Calculated properties

Formula & Symmetry & System & Method & Remark & Result \\
\hline
Cu₃AsS₃Se & #38 & - & r2SCAN-L & - & density of states within about 0.4 eV of the Fermi level 0.277 states/eV per atom \\
TiWSe₃Te & #164 & - & rev-vdW-DF2 & - & density of states within about 0.4 eV of the Fermi level 0.328 states/eV per atom \\
NiNbSi & #62 & - & PBEsol & - & density of states within about 0.4 eV of the Fermi level 0.613 states/eV per atom \\
Cu₃CoMo₄Nb₄Ti₄ & #215 & - & PBEsol & - & density of states within about 0.4 eV of the Fermi level 0.893 states/eV per atom; spin polarisation near the Fermi level -0.32 %; largest spin moment on one atom 0.793 μB \\
Sn₃Ag₃Y₃SrBa₂ & #44 & -2% (100) biaxial strain & HSE06 & - & density of states within about 0.4 eV of the Fermi level 0.416 states/eV per atom; energy relative to the unstrained cell 5.513 meV/atom; mean in-plane stress, positive in tension -1.579 GPa \\
Ni₄Ru₅Nb₃ & #47 & -1% (100) biaxial strain & HISS & - & density of states within about 0.4 eV of the Fermi level 0.431 states/eV per atom; energy relative to the unstrained cell 3.860 meV/atom; mean in-plane stress, positive in tension -4.755 GPa \\
Ge₅Si₅C₄ & #160 & - & rMS-RPBEl & - & density of states within about 0.4 eV of the Fermi level 0.149 states/eV per atom \\
Au8AgPb2 & C2/m & - & OFR2 & - & density of states within about 0.4 eV of the Fermi level 0.324 states/eV per atom \\
TaPd₃TeSe₇ & #6 & - & HSE06+D3(BJ) & - & density of states within about 0.4 eV of the Fermi level 0.296 states/eV per atom \\
IrTaGe & #111 & - & TASK & - & density of states within about 0.4 eV of the Fermi level 0.112 states/eV per atom \\
Re₂Sn₂Se₅Te₃ & #156 & - & r²SCAN & doubtful: the average over energy may be far from the value at the Fermi level itself, and can even change the other way & density of states within about 0.4 eV of the Fermi level 0.513 states/eV per atom \\
ZnCu₂Fe & #123 & - & r²SCAN & doubtful: the run may have ended in a false, metastable or unconverged electronic or spin state & density of states within about 0.4 eV of the Fermi level 0.841 states/eV per atom; largest spin moment on one atom 2.709 μB \\
Ru₂CuNi₂Co₂ & #6 & - & HSE06 & - & density of states within about 0.4 eV of the Fermi level 0.374 states/eV per atom; spin polarisation near the Fermi level -15.24 %; largest spin moment on one atom 2.201 μB \\
Mo₃MnV₄ & #229 & - & PBEsol & - & density of states within about 0.4 eV of the Fermi level 0.694 states/eV per atom \\
AlGaSnBi2 & I-4m2 & - & AM05 & - & density of states within about 0.4 eV of the Fermi level 0.497 states/eV per atom \\
TiW₃Nb₂C₆ & #99 & - & LDA & - & density of states within about 0.4 eV of the Fermi level 0.421 states/eV per atom \\
Sn₄Cu₃Ag₉ & #6 & -3% (010) biaxial strain & r²SCAN & - & density of states within about 0.4 eV of the Fermi level 0.244 states/eV per atom; mean in-plane stress, positive in tension -4.513 GPa \\
C2CuN2Se2 & C2/m & - & r2SCAN+D3(BJ) & - & density of states within about 0.4 eV of the Fermi level 0.208 states/eV per atom; spin polarisation near the Fermi level -9.09 %; largest spin moment on one atom 0.271 μB \\
NiTa₃O₈ & #8 & - & MS0 & - & density of states within about 0.4 eV of the Fermi level 0.144 states/eV per atom; spin polarisation near the Fermi level -7.84 %; largest spin moment on one atom 1.715 μB \\
VBaO₃ & #65 & - & HSE06 & - & density of states within about 0.4 eV of the Fermi level 0.295 states/eV per atom \\
Ir₄Mg₂SrSi₄ & #121 & under uniaxial strain of -1% in the [100] direction & r²SCAN & - & density of states within about 0.4 eV of the Fermi level 0.369 states/eV per atom; energy relative to the unstrained cell 1.036 meV/atom; uniaxial stress, positive in tension -1.831 GPa \\
Sr2NiO3Br & P4/nmm & on the lattice of Sr2NiO3Cl & PBEsol & - & density of states within about 0.4 eV of the Fermi level 0.349 states/eV per atom; spin polarisation near the Fermi level 19.45 %; shear modulus (Hill average) 49.23 GPa; Young's modulus (Hill average) 125.4 GPa; elastic constant C11 178.6 GPa; elastic constant C12 86.12 GPa \\
Fe2Rh8Zn2SnPb3 & I4/mmm & - & HSE12s & doubtful: the run may have ended in a false, metastable or unconverged electronic or spin state & density of states within about 0.4 eV of the Fermi level 0.296 states/eV per atom; spin polarisation near the Fermi level -28.50 %; largest spin moment on one atom 3.819 μB \\
Cr₂Sr₃O₈ & #166 & - & HLE17 & doubtful: the average over energy may be far from the value at the Fermi level itself, and can even change the other way & density of states within about 0.4 eV of the Fermi level 0.389 states/eV per atom \\
Al₁₂Cu₂LaSr & #139 & with the lattice vectors of SrLaCu₂Ga₁₂ & PBEsol & - & density of states within about 0.4 eV of the Fermi level 0.266 states/eV per atom \\
SrCaPtCuAl4 & P1 & - & r2SCAN+SOC & - & density of states within about 0.4 eV of the Fermi level 0.395 states/eV per atom \\
Ga₂AlSn₆N₃ & #12 & - & HISS+SOC & - & density of states within about 0.4 eV of the Fermi level 0.276 states/eV per atom \\
GaSb & Pa-3 & +1.6% biaxial strain in the (111) plane & MS1 & - & density of states within about 0.4 eV of the Fermi level 0.182 states/eV per atom \\
Pt₄RhCuTi₆ & #69 & - & PBEsol & doubtful: it relaxed to a cell whose proportions differ from the given one's by over 8% & density of states within about 0.4 eV of the Fermi level 1.015 states/eV per atom \\
MnH2 & I4/mmm & at 15 GPa & LDA & not the ground state & density of states within about 0.4 eV of the Fermi level 0.783 states/eV per atom; largest spin moment on one atom 0.000 μB \\
SnCdAs₂ & #40 & +0.75% (001) biaxial strain & HSE06 & - & density of states within about 0.4 eV of the Fermi level 0.060 states/eV per atom \\
NiCo₄WSi₉ & #160 & under uniaxial strain of -2.4% in the [11̄00] direction & r²SCAN & - & density of states within about 0.4 eV of the Fermi level 0.314 states/eV per atom; energy relative to the unstrained cell 5.972 meV/atom; uniaxial stress, positive in tension -6.062 GPa \\